Calculated properties

At the DD-PBE0 on HSE06 geometries level, a cobalt-for-titanium substitution (Co_Ti) in tetragonal TiSrO₃ (charge 0, spin 1/2, about C1 symmetry, nucleus: Ti with 6 O at 1.89 to 2.04 Å, 3.89 Å from the atom with the most spin) (remark: hardly checked against measurements for such a metal; some of the distortion may be the host's own) shows a ⁴⁷Ti isotropic hyperfine coupling constant of 1.21 MHz and a ⁴⁷Ti anisotropic hyperfine coupling b (A∥ = a + 2b) of 0.29 MHz.